Computed values

| Compound | Space group | Case | measured | Functional | Remark | Energy of formation [eV per atom] |
|---|---|---|---|---|---|---|
| trigonal YGa4AlN6 | P3m1 | - | - | PET-MAD-S 1.6 (machine-learned potential) | - | -0.89 |
| monoclinic Cd3Bi2S2Cl8 | C2/m | - | - | PBE+D3(BJ) | - | -0.99 |
| HfTa2Si3C6 | P3m1 | - | - | PET-OMAD-S (machine-learned potential) | - | -0.01 |
| trigonal VZr7N8 | P-3m1 | - | - | optB88-vdW | doubtful: it includes the strain energy of another functional's geometry | -1.75 |
| Ti2ZrMoSi4 | Pm | - | - | DFT (PBE) | - | -0.64 |
| rhombohedral Cd3ZnSeTe3 | R3m | - | - | SCAN | doubtful: it includes the strain energy of another functional's geometry | -0.51 |
| TaSiCSn | P3m1 | - | - | DFT-LDA | - | 0.54 |
| orthorhombic Mn3C | Pnma | - | formation enthalpy -15 kJ/mol (298 K) | PET-OMat-S (machine-learned potential) | - | -0.17 |
| Si2CGe | R3m | - | - | PET-OMat-S (machine-learned potential) | - | 0.31 |
| monoclinic HfRu2MoO8 | P2/m | - | - | LAK | doubtful: it includes the strain energy of another functional's geometry | -2.10 |
| hexagonal NaLaPd10 | P6/mmm | - | - | DFT (PBE) | - | -0.28 |
| orthorhombic Mn4Ga3Al | Pmmm | - | - | rev-vdW-DF2 | doubtful: it includes the strain energy of another functional's geometry | -0.15 |
| PbSnPAs | R3m | - | - | rev-vdW-DF2 | - | 0.12 |
| tetragonal Nb2Cu | P4/mmm | - | - | DFT (PBE) | - | 0.63 |
| orthorhombic Sr2ZrTiO6 | Pmna | - | - | SevenNet-l3i5 (machine-learned potential) | - | -3.17 |
| monoclinic ZrTi3O8 | P2/m | - | - | TPSS | doubtful: it includes the strain energy of another functional's geometry | -3.10 |
| A15 V3Al | - | spin-polarized, FM | - | DFT (PBEsol) | doubtful: it includes the strain energy of another functional's geometry | -0.13 |
| trigonal HfNb3Si2C6 | P3m1 | - | - | PET-OMAD-S (machine-learned potential) | - | 0.02 |
| trigonal Al3AsSb2 | P3m1 | - | - | DFT-LDA | - | -0.26 |
| orthorhombic AgPbSn | Fmmm | - | - | MACE-MPA-0 (machine-learned potential) | - | 0.02 |
| tetragonal Cs2PbSnCl6 | P4/mmm | - | - | MACE-MPA-0 (machine-learned potential) | - | -1.61 |
| tetragonal NiCu2Zn | P4/mmm | - | - | PW91 | - | -0.12 |
| tetragonal Hf2GeTiO8 | P-4m2 | - | - | DFT (PBE) | - | -2.76 |
| trigonal TiSi2C3 | P3m1 | - | - | DFT (PBEsol) | - | -0.13 |
| monoclinic WGeSi2O8 | Pm | - | - | r2SCAN meta-GGA | doubtful: it includes the strain energy of another functional's geometry | -2.36 |
| Ga2SeS | - | sheet | - | DFT (PBE) | - | -0.62 |
| hexagonal WTiSi2 | P-6m2 | - | - | PET-MAD-S 1.6 (machine-learned potential) | doubtful: it relaxed to a cell whose proportions differ from the given one's by over 8% | -0.25 |
| monoclinic HfZr2N3 | P2/m | - | - | PBE+rVV10L | doubtful: it includes the strain energy of another functional's geometry | -1.87 |
| rhombohedral CdSnAs2 | R3m | - | CdSnAs2 (I-42d): formation enthalpy -60.7 kJ/mol | DFT (PBEsol) | - | -0.03 |
| trigonal Ba3Sn2RuO9 | P-3m1 | - | - | SevenNet-l3i5 (machine-learned potential) | - | -2.00 |
| tetragonal HfZrO4 | P-4m2 | - | - | WC | doubtful: it includes the strain energy of another functional's geometry | -3.54 |
| rhombohedral MnB2ZrO6 | R-3 | - | - | DFT (PBE) | - | -2.52 |